| formula | functional | remark | ΔE$_{ads}$ from the free atom (negative = exothermic) [eV] |
|---|---|---|---|
| isolated platinum adatom on the (100) surface of copper subjected to 3% tensile biaxial strain | PBEsol | the same calculation in r2SCAN+rVV10 missed its lab check on metal adatoms | -5.685 |